Q: What does GGA-PBEsol give for Cd on Ge's site in diamond-cubic Ge [Fd-3m] (charge -2) (remark: the host's gap nearly or wholly closes in this functional; sensitive to a small gap between the defect's levels)?
A: The stretching force constant between cadmium and each of its 4 nearest germanium atoms is 6.9 eV/Å².